Calculated properties

Within r²SCAN, the (011) twin boundary in C54 TiSi2 (with a the shortest axis and c the longest) is found to have a minimum Si–Si separation of 2.31 Å, a closest Si-Ti approach of 2.48 Å and a minimum Ti–Ti separation of 3.18 Å.

the aqueous cleavage of the Al-O bond of [Al(OH)3-OSi(OH)3]⁻ (a cluster model of a silicate of Al) by H2O2 (keeping its O-O bond) (3 extra explicit H2O, [etchant] = 1 M, incoming ligand coordinates to the metal first) was studied in PBE0-D3(BJ)/SMD//B3LYP-D4 (remark: this method missed its lab check; the metal has fewer neighbors than in many solids, so may react far more easily than its film; the metal may hold too few waters; ωB97M-V's barriers on metals are below measured ones; forms with a further bridge, which can be much lower, were left out), where its activation free energy at 25 °C (largest rise from the reactants or any earlier minimum) equals 73.5 kJ/mol and its log10 of the Eyring rate constant per bond (s⁻¹) at 25 °C and 1 M etchant equals -0.1.